Within DFT-r2SCAN, TiRu$_{4}$Al$_{3}$ (I4/mmm) is found to have an elastic constant (C11) of 387 GPa, an elastic constant (C12) of 132 GPa, an elastic constant (C13) of 150 GPa, an elastic constant (C33) of 374 GPa, an elastic constant (C44) of 115 GPa and an elastic constant (C66) of 102 GPa.
C$_{14}$H$_{6}$Dy$_{2}$K$_{2}$O$_{18}$ (P$\bar{1}$) was studied in r2SCAN+rVV10, where its elastic constant (C11) equals 91.6 GPa, its elastic constant (C12) equals 27.3 GPa, its elastic constant (C13) equals 17.8 GPa, its elastic constant (C22) equals 60.2 GPa, its elastic constant (C23) equals 19.5 GPa and its elastic constant (C33) equals 78.0 GPa.
CaMgPt (Pnma) was studied in DFT-r2SCAN, where its elastic constant (C11) equals 106 GPa, its elastic constant (C12) equals 50.7 GPa, its elastic constant (C13) equals 42.6 GPa, its elastic constant (C22) equals 97.1 GPa, its elastic constant (C23) equals 58.3 GPa and its elastic constant (C33) equals 104 GPa.
B2 LaMg (Pm-3m) was studied in DFT-r2SCAN, where its elastic constant (C11) equals 46.6 GPa, its elastic constant (C12) equals 28.5 GPa and its elastic constant (C44) equals 37.3 GPa.
Within DFT-r2SCAN, CuMgSi$_{2}$O$_{6}$ (C2/c) (remark: elastically unstable) is found to have an elastic constant (C46) of 30.1 GPa.
Within DFT-r2SCAN, TmMgSn (I4/mmm) is found to have an elastic constant (C11) of 117 GPa, an elastic constant (C12) of 53.0 GPa, an elastic constant (C13) of 23.7 GPa, an elastic constant (C33) of 141 GPa, an elastic constant (C44) of 32.2 GPa and an elastic constant (C66) of 70.1 GPa.
Within DFT-r2SCAN, Y$_{2}$Co$_{2}$Sn (Cmmm) is found to have an elastic constant (C44) of 47.4 GPa, an elastic constant (C55) of 42.4 GPa and an elastic constant (C66) of 57.8 GPa.
Ba4Ga3Si (Pmm2) was studied in DFT-r2SCAN, where its elastic constant (C11) equals 58.8 GPa, its elastic constant (C12) equals 15.3 GPa, its elastic constant (C13) equals 11.6 GPa, its elastic constant (C22) equals 52.2 GPa, its elastic constant (C23) equals 20.2 GPa and its elastic constant (C33) equals 29.5 GPa.
Within DFT-r2SCAN, Ca$_{2}$Rh$_{3}$P$_{3}$ (Immm) is found to have an elastic constant (C44) of 57.2 GPa, an elastic constant (C55) of 71.9 GPa and an elastic constant (C66) of 86.4 GPa.
Within r2SCAN+rVV10, Al$_{2}$BiP (I$\bar{4}$2d) is found to have an elastic constant (C11) of 100 GPa, an elastic constant (C12) of 47.9 GPa, an elastic constant (C13) of 50.4 GPa, an elastic constant (C33) of 98.1 GPa, an elastic constant (C44) of 49.1 GPa and an elastic constant (C66) of 46.9 GPa.
Within DFT-r2SCAN, CuAl (C2/m) is found to have an elastic constant (C44) of 56.6 GPa, an elastic constant (C55) of 50.5 GPa, an elastic constant (C66) of 78.0 GPa, an elastic constant (C15) of -12.1 GPa, an elastic constant (C25) of 7.7 GPa and an elastic constant (C35) of -1.4 GPa.
Within DFT-r2SCAN, Ti$_{8}$VGe$_{2}$ (C2/m) is found to have an elastic constant (C11) of 166 GPa, an elastic constant (C12) of 106 GPa, an elastic constant (C13) of 52.8 GPa, an elastic constant (C22) of 151 GPa, an elastic constant (C23) of 91.3 GPa and an elastic constant (C33) of 203 GPa.
Within DFT-r2SCAN, ScRh$_{3}$Zn$_{2}$ (P$\bar{3}$m1) is found to have an elastic constant (C11) of 283 GPa, an elastic constant (C12) of 129 GPa, an elastic constant (C13) of 116 GPa, an elastic constant (C33) of 305 GPa, an elastic constant (C44) of 61.8 GPa and an elastic constant (C14) of -14.9 GPa.
LaCuAl$_{4}$Ge$_{2}$ (R$\bar{3}$m) was studied in DFT-r2SCAN, where its elastic constant (C11) equals 171 GPa, its elastic constant (C12) equals 44.5 GPa, its elastic constant (C13) equals 44.8 GPa, its elastic constant (C33) equals 166 GPa, its elastic constant (C44) equals 56.4 GPa and its elastic constant (C14) equals 14.2 GPa.
Ba4AlGe3 (Pmm2) was studied in DFT-r2SCAN, where its elastic constant (C11) equals 63.9 GPa, its elastic constant (C12) equals 17.5 GPa, its elastic constant (C13) equals 12.1 GPa, its elastic constant (C22) equals 62.5 GPa, its elastic constant (C23) equals 22.2 GPa and its elastic constant (C33) equals 46.5 GPa.
Within DFT-r2SCAN, TiTaSi$_{2}$As$_{2}$ (P4mm) is found to have an elastic constant (C11) of 283 GPa, an elastic constant (C12) of 95.8 GPa, an elastic constant (C13) of 74.5 GPa, an elastic constant (C33) of 314 GPa, an elastic constant (C44) of 83.4 GPa and an elastic constant (C66) of 148 GPa.
Zr$_{3}$N$_{4}$ (Fd$\bar{3}$m) was studied in DFT-r2SCAN, where its elastic constant (C11) equals 305 GPa, its elastic constant (C12) equals 171 GPa and its elastic constant (C44) equals 111 GPa.
LaPt$_{3}$Zn$_{2}$ (P6/mmm) was studied in DFT-r2SCAN, where its elastic constant (C11) equals 256 GPa, its elastic constant (C12) equals 88.5 GPa, its elastic constant (C13) equals 108 GPa, its elastic constant (C33) equals 273 GPa and its elastic constant (C44) equals 60.3 GPa.
La5GeS4 (I4/m) was studied in r2SCAN+rVV10, where its elastic constant (C16) equals 26.9 GPa.
Ta$_{2}$Nb$_{5}$Mo$_{4}$ (C2/m) was studied in DFT-r2SCAN, where its elastic constant (C46) equals 13.3 GPa.
Cs$_{2}$PtBr$_{4}$ (P4/mmm) was studied in r2SCAN+rVV10, where its elastic constant (C11) equals 19.6 GPa, its elastic constant (C12) equals 3.8 GPa, its elastic constant (C13) equals 10.0 GPa, its elastic constant (C33) equals 21.4 GPa, its elastic constant (C44) equals 9.3 GPa and its elastic constant (C66) equals 5.6 GPa.
MnFePt$_{6}$ (P4/mmm) was studied in DFT-r2SCAN, where its elastic constant (C11) equals 324 GPa, its elastic constant (C12) equals 194 GPa, its elastic constant (C13) equals 193 GPa, its elastic constant (C33) equals 328 GPa, its elastic constant (C44) equals 116 GPa and its elastic constant (C66) equals 122 GPa.
BaAl$_{2}$TiO$_{6}$ (C2/c) was studied in DFT-r2SCAN, where its elastic constant (C44) equals 26.1 GPa, its elastic constant (C55) equals 47.8 GPa, its elastic constant (C66) equals 34.9 GPa, its elastic constant (C15) equals -23.7 GPa, its elastic constant (C25) equals -13.1 GPa and its elastic constant (C35) equals -9.9 GPa.
Within DFT-r2SCAN, HfFeRuSi (F$\bar{4}$3m) is found to have an elastic constant (C11) of 422 GPa, an elastic constant (C12) of 141 GPa and an elastic constant (C44) of 109 GPa.
Within DFT-r2SCAN, Ru(Se2O5)(SeO4) (Cc) is found to have an elastic constant (C46) of -10.9 GPa.
Ba$_{3}$Ru$_{2}$O$_{7}$ (I4/mmm) was studied in DFT-r2SCAN, where its elastic constant (C11) equals 261 GPa, its elastic constant (C12) equals 91.9 GPa, its elastic constant (C13) equals 69.8 GPa, its elastic constant (C33) equals 231 GPa, its elastic constant (C44) equals 50.5 GPa and its elastic constant (C66) equals 77.5 GPa.
Within r2SCAN+U, Li2Mn3GaO8 (C2/m) is found to have an elastic constant (C44) of 55.6 GPa, an elastic constant (C55) of 62.6 GPa, an elastic constant (C66) of 83.6 GPa, an elastic constant (C15) of -15.0 GPa, an elastic constant (C25) of 14.4 GPa and an elastic constant (C35) of -3.9 GPa.
NiPt$_{3}$Ga (Cmcm) was studied in DFT-r2SCAN, where its elastic constant (C44) equals 85.6 GPa, its elastic constant (C55) equals 107 GPa and its elastic constant (C66) equals 91.9 GPa.
Ca$_{9}$Sn$_{3}$N$_{2}$ (P$\bar{3}$m1) was studied in DFT-r2SCAN, where its elastic constant (C11) equals 91.1 GPa, its elastic constant (C12) equals 25.7 GPa, its elastic constant (C13) equals 16.6 GPa, its elastic constant (C33) equals 97.5 GPa, its elastic constant (C44) equals 23.9 GPa and its elastic constant (C14) equals -10.3 GPa.
Na$_{2}$NiV$_{2}$O$_{4}$F$_{6}$·2H$_{2}$O (P2$_{1}$/c) was studied in r2SCAN+U, where its elastic constant (C11) equals 119 GPa, its elastic constant (C12) equals 42.5 GPa, its elastic constant (C13) equals 23.9 GPa, its elastic constant (C22) equals 82.1 GPa, its elastic constant (C23) equals 32.0 GPa and its elastic constant (C33) equals 71.8 GPa.
inverse spinel CuGa$_{2}$O$_{4}$ (Imma) was studied in DFT-r2SCAN, where its elastic constant (C44) equals 95.7 GPa, its elastic constant (C55) equals 90.7 GPa and its elastic constant (C66) equals 53.9 GPa.
Zn$_{2}$ScAsO$_{6}$ (C2/c) was studied in DFT-r2SCAN, where its elastic constant (C46) equals 1.4 GPa.